{"formula": "hydroxylated monoclinic HfO2(-111), with 2.3 terminal OH and 2.3 bridging OH per nm²", "case": "surface Hf atom (bonded to 6 O and H; 1.6 Å below the adsorbate-free surface's top heavy atom) beside intact adsorbed SiHMe3, coverage 0.76 per nm²", "xc": "PBEsol ΔSCF on r²SCAN+rVV10 geometries", "remark": "its lab check passed, but had no case like this; less sure for a transition metal in a compound", "core-level Hf 4f7/2 binding-energy shift (relative to the substrate's own line) [eV]": 0.17}